Calculated properties

Cs₂Rb₂HgSb₂ in R-3m by DFT-PBEsol => hole mass (harmonic mean over directions) 1.084 m_e, shear modulus (Hill average) 4.56 GPa, Young's modulus (Hill average) 12.10 GPa, elastic constant C11 18.50 GPa, elastic constant C12 7.02 GPa